crystal	space group	method	result
CsEuP4O12	No. 14	r²SCAN	mh* along b 18 m0; hole eff. mass (8° from [10−1]) 27 m0; hole eff. mass (6° from [101]) 49 m0
NaBrO4·H2O	C2/c	r²SCAN	volume 13.0 Å³/atom
Eu3IrO7	No. 63	r²SCAN	calculated band gap Eg 0.00 eV
erbium monosilicide (ErSi)	No. 63	r²SCAN	elastic stiffness constant C11 179 GPa; elastic stiffness constant C12 45.6 GPa; elastic stiffness constant C13 74.1 GPa; elastic stiffness constant C22 223 GPa; elastic stiffness constant C23 27.5 GPa; elastic stiffness constant C33 198 GPa
MnAuSn2	P-3m1	r²SCAN	volume 21.9 Å³/atom
C8H8N2O	No. 2	r²SCAN+rVV10	shortest H–N distance 1.04 Å; shortest C–H distance 1.08 Å; shortest C–N distance 1.16 Å; shortest C–O distance 1.25 Å; C–C nearest-neighbor distance 1.38 Å
Pb2Ni(PO4)2	No. 14	r²SCAN+U	occupation n_3p per P atom 1.0; occupied P 3p band center relative to the valence band maximum -5.19 eV; occupation n_2p per O atom 5.0; occupied O 2p band center relative to the valence band maximum -2.99 eV
La2MgFeO6	No. 12	r²SCAN+U	hole eff. mass (20° from [101]) 3.7 m0; mh* along b 8.9 m0; hole eff. mass (15° from [10−1]) 11 m0
Y3BiSe6	P21/m	r²SCAN+rVV10	enthalpy of formation -1.73 eV per atom
MgInGaS4	No. 82	r²SCAN	Vzz(S) -9.80 ×10²¹ V/m²; asymmetry parameter of the electric field gradient at S 0.79; magnitude of CQ(S) 16.4 MHz; highest ν_NQR(S) 9.03 MHz
BiNiAtO6	No. 163	r²SCAN+U	Ni-projected spin moment magnitude from a calculation with spin-orbit coupling 1.68 μB
Sc2CrHfS6	No. 146	r²SCAN with spin–orbit coupling	magnetic anisotropy energy density 0.30 MJ/m³; magnetic anisotropy energy (MAE) 0.38 meV per magnetic atom